Q: What does ωB97M-V//r2SCAN+rVV10 give for the reaction OH* + HCOOH → O2CH* + H2O on SiOCH model surface of methylated a-SiO2 (2.8 Si-CH3/nm², 1.4 OH/nm²) (1.45 nm² cell) (remark: not checked against measurements; one patch of a glass that a learned potential made; the slab may have a lower form)?
A: The reaction energy (from the separated reactants to the adsorbed products) is -0.34 eV, the reaction energy (from the separated reactants to the separated products) is 0.03 eV and the desorption energy of the gaseous product is 0.37 eV.

Task: estimate the rev-vdW-DF2 result for the elementary step CH2NCH* + * → CHNCH* + H* on tetragonal MoSi2(112) with Si termination (remark: not checked against measurements; the surface itself rearranges).
Answer: reaction energy (each species adsorbed separately) 0.38 eV

Task: estimate the optB88-vdW//rev-vdW-DF2 result for Rh–ring bond cleavage in Rh(cyclo[CCHCHCHCH])(C2H4)2* on Rh(211) to give adsorbed Rh(C2H4)2 and adsorbed cyclo[CCHCHCHCH] (remark: this method puts whole depositions too far uphill; a pose with a barely broken bond is lower).
Answer: reaction energy (each species adsorbed separately) -0.10 eV

Q: What does optB88-vdW//rev-vdW-DF2 give for the reaction cyclo[CCCHCHCH]* → CCHCHCHC* on Mo(110) precovered with 10.7 O per nm² (1.12 nm² cell) (remark: not checked against measurements; the layer rearranges into a higher form than its reference, and a lower one may exist; the layer has a lower arrangement that the search missed)?
A: The reaction energy (each species adsorbed separately) is -0.24 eV.

Q: What does r2SCAN+rVV10//rev-vdW-DF2 give for the reaction CHNH* → CH* + NH* on W(110) (remark: not checked against measurements)?
A: The reaction energy (each species adsorbed separately) is -1.49 eV.

Task: estimate the RPBE//rev-vdW-DF2 result for decomposition of adsorbed Ru(PF2)2(PF3) to adsorbed Ru(PF2)(PF3) and adsorbed PF2 on the Ru(0001) surface (remark: this method puts whole depositions too far uphill; a ligand is bound by another atom than usual).
Answer: reaction energy (each species adsorbed separately) 0.12 eV

Q: What does r2SCAN+rVV10//rev-vdW-DF2 give for N(CH3)2* → CH3NCH2* + H* on Al/Ir-terminated IrAl(110) (remark: not checked against measurements)?
A: The reaction energy (each species adsorbed separately) is -0.62 eV.

Q: What does rev-vdW-DF2 give for amidine formation on Cu(111) via Me-amd(ad) + N2H4(ad) → HMe-amd(ad) + NH2NH(ad) (HMe-amd: N,N'-dimethylacetamidine, Me-amd: N,N'-dimethylacetamidinate) (remark: not checked against measurements)?
A: The reaction energy (each species adsorbed separately) is 0.04 eV.

Q: What does RPBE//rev-vdW-DF2 give for PH3* dissociation to PH2* + H* on Ni-terminated δ-Ni2Si(100) (cell axes ordered b < a < c) (remark: not checked against measurements)?
A: The reaction energy (each species adsorbed separately) is -0.27 eV.

Task: estimate the r2SCAN+rVV10//rev-vdW-DF2 result for Ru(OH)_ads + H_ads -> Ru_ads + H2O_ads on RuAl(100) (Al-terminated) (remark: this method puts whole depositions too far uphill).
Answer: reaction energy (each species adsorbed separately) 0.31 eV

Task: estimate the ωB97M-V//r2SCAN+rVV10 result for the reaction O-H* + Hf(NMe2)4 → O-Hf(NMe2)3* + HNMe2 (Hf(NMe2)4 = tetrakis(dimethylamido)hafnium) at a full inhibitor layer of acetylacetone (enol) (bound by Hacac + OH* → C5H7O2* + H2O; 3.3 per nm²), less one molecule per cell, on amorphous HfO2 with 6.7×10¹⁴ OH/cm² (1.19 nm² cell) (remark: not checked against measurements; a surface atom is drawn up, over an unknown barrier; one patch of a glass that a learned potential made).
Answer: reaction energy (from the separated reactants to the adsorbed products) -0.50 eV and reaction energy (from the separated reactants to the separated products) 0.24 eV

Task: estimate the optB88-vdW//rev-vdW-DF2 result for the reaction CH3CHC(O)CHCHCHC* + O* → CH3CHC(O)CCHCHC* + OH* on Ir(111) (remark: not checked against measurements).
Answer: reaction energy (each species adsorbed separately) 0.44 eV

Task: estimate the ωB97M-V//r2SCAN+rVV10 result for the ligand transfer O* + SF4 → O-SF3* + F*, which hands F to a top Y atom (originally bonded to 5 O) on bare bixbyite Y2O3(111) (1.94 nm² cell) (remark: not checked against measurements; the ligand ends on another atom).
Answer: reaction energy (from the separated reactants to the product, at the best site found) -4.06 eV

Task: estimate the optB88-vdW//rev-vdW-DF2 result for the reaction N(CH3)2* + NH3* → HN(CH3)2* + NH2* on Mo/N-terminated β-Mo2N(001) (remark: not checked against measurements; the program warned about an electronic state).
Answer: reaction energy (each species adsorbed separately) -0.20 eV

Task: estimate the HSE06-D3(BJ)//r2SCAN+rVV10 result for the etch step (*N)3Si(NH2) + H2O(g) → (*N)3Si(OH) + NH3(g) (H2O replacing NH2) on amorphous Si3N4 with 4.3 NH2 and 4.3 NH per nm² (at the Si that starts bonded to N at 1.72, N at 1.75, N at 1.77 and N at 1.77 Å, whose 1.72 Å bond breaks, 1.16 nm² cell) (remark: not checked against measurements; its edge-sharing tetrahedra may be unusually reactive; one patch of a glass that a learned potential made; one site of one small amorphous model; the surface is metastable, as it has a lower form).
Answer: reaction energy (from the separated reactants to the separated products) -0.49 eV, reaction energy (from the separated reactants to the adsorbed products, before desorption) -0.73 eV and desorption energy of the gaseous product 0.24 eV

Task: estimate the rev-vdW-DF2 result for the reaction PH* → H* + P* on Al/Rh-terminated RhAl(110) (remark: not checked against measurements).
Answer: reaction energy (each species adsorbed separately) -0.19 eV

Q: What does optB88-vdW//rev-vdW-DF2 give for the reaction CH2NC(CH3)NC* → CHNC(CH3)NC* + H* on Co/Si-terminated CoSi(100) (remark: not checked against measurements)?
A: The reaction energy (each species adsorbed separately) is 0.43 eV.

Q: What does r2SCAN+rVV10 give for the reaction OH* → O* + H* (decomposition of an adsorbed fragment; the group's H moves to a surface N atom that is three or more bonds from its site, and its O atom bonds to a surface Al atom that is two bonds from its site) at two bonded surface atoms (Al-OH and N-H) on otherwise clean AlN(11-20) (1.07 nm² cell) (remark: not checked against measurements)?
A: The reaction energy is 1.23 eV.

Q: What does r2SCAN+rVV10//rev-vdW-DF2 give for dissociation of adsorbed SiCl2I2 into SiClI2* and Cl* on Si-terminated CoSi2(111) (remark: not checked against measurements)?
A: The reaction energy (each species adsorbed separately) is -1.17 eV.

Q: What does RPBE//rev-vdW-DF2 give for SiHBr(ads) → SiH(ads) + Br(ads) on Si-terminated C54-phase TiSi2(111) (remark: not checked against measurements)?
A: The reaction energy (each species adsorbed separately) is 0.22 eV.

Task: estimate the r2SCAN+rVV10//rev-vdW-DF2 result for the elementary step CH3N(CH3)CH2CN(CH3)CH3* + * → CH3N(CH2)CH2CN(CH3)CH3* + H* on Co(0001) (remark: not checked against measurements).
Answer: reaction energy (each species adsorbed separately) -0.13 eV

Task: estimate the rev-vdW-DF2 result for the reaction Ta(CH3NCH2)* → Ta* + CH3NCH2* on N-terminated ε-TaN(10-11) (remark: this method puts whole depositions too far uphill).
Answer: reaction energy (each species adsorbed separately) 0.30 eV

Q: What does RPBE//rev-vdW-DF2 give for the reaction CNH* → CN* + H* on Al-terminated γ-TiAl(110) (remark: not checked against measurements)?
A: The reaction energy (each species adsorbed separately) is -0.19 eV.

Task: estimate the optB88-vdW//r2SCAN+rVV10 result for the reaction Mo(MeCp)(CO)2(NO) → Mo(MeCp)(CO)(NO)* + CO (Mo(MeCp)(CO)2(NO) = dicarbonyl(methylcyclopentadienyl)(nitrosyl)molybdenum) at a full inhibitor layer of bis(dimethylamino)dimethylsilane (bound by SiMe2(NMe2)2 + H* → SiC4H12N* + C2H7N; 1.8 per nm²) on amorphous Al2O3 with 7.2×10¹⁴ OH/cm² (1.11 nm² cell) (remark: not checked against measurements; one patch of a glass that a learned potential made; the slab has a lower form).
Answer: reaction energy (from the separated reactants to the adsorbed products) 0.56 eV and reaction energy (from the separated reactants to the separated products) 0.79 eV

Task: estimate the optB88-vdW//r2SCAN+rVV10 result for the reaction Ru(PhEt)(Et-chd) → Ru(Et-chd)* + PhEt* (Ru(PhEt)(Et-chd) = (1-ethyl-1,4-cyclohexadiene)(ethylbenzene)ruthenium) on bare Pt(111) (1.07 nm² cell) (remark: not checked against measurements; its electronic state is in doubt).
Answer: reaction energy (from the separated reactants to the adsorbed products, with the surface annealed) -3.06 eV

Task: estimate the r2SCAN+rVV10//rev-vdW-DF2 result for the reaction NiCp2* → Ni(cyclo[CCHCHCHCH])(Cp)* + H* on Si-terminated NiSi2(111) (remark: this method puts whole depositions too far uphill).
Answer: reaction energy (each species adsorbed separately) -1.10 eV

Q: What does r2SCAN+rVV10//rev-vdW-DF2 give for Hf(NH3)Cl2* → Hf(NH2)Cl2* + H* on Hf/N-terminated HfN(100) (remark: this method puts whole depositions too far uphill; the program warned about an electronic state)?
A: The reaction energy (each species adsorbed separately) is -1.22 eV.

Q: What does RPBE//r2SCAN+rVV10 give for the reaction O-H* + Mo(cht)(CO)3 → O-Mo(CO)3(cht·H)* (Mo(cht)(CO)3 = tricarbonyl(cycloheptatriene)molybdenum) on TiN(111) capped by 1 ML O in the next-layer N positions, with one in three O bearing H (0.93 nm² cell) (remark: not checked against measurements; a structure isn't fully relaxed)?
A: The reaction energy (from the separated reactants to the adsorbed products, with the surface annealed) is 1.13 eV.

Task: estimate the rev-vdW-DF2 result for CH3CH(CH3)NCH2* → CH3CH(CH3)NCH* + H* on Ni/Si-terminated NiSi(111) (remark: not checked against measurements).
Answer: reaction energy (each species adsorbed separately) 0.11 eV

Q: What does optB88-vdW//rev-vdW-DF2 give for the reaction cyclo[CCHCHCHCH]* → CHCHCHCCH* on Si-terminated IrSi(011) (axes b < a < c) (remark: not checked against measurements)?
A: The reaction energy (each species adsorbed separately) is 0.14 eV.

Task: estimate the RPBE//r2SCAN+rVV10 result for the reaction Cl* + H* → HCl(g) (recombinative desorption; both atoms leave one Si atom) with both atoms from the first of two neighbouring top atoms that aren't dimerised (SiH-Cl and GeH-H) on Si(001)-(2×1) with all other surface sites capped by H (2.36 nm² cell) (remark: not checked against measurements).
Answer: reaction energy (to the separated products) 1.70 eV, reaction energy (to the adsorbed products, before desorption) 1.59 eV and desorption energy of the gaseous product 0.12 eV

Task: estimate the r2SCAN+rVV10//rev-vdW-DF2 result for the surface reaction SiH2F2* → SiHF2* + H* on the Si-terminated MnP-type RhSi(011) surface (axes b < a < c) (remark: not checked against measurements).
Answer: reaction energy (each species adsorbed separately) -1.04 eV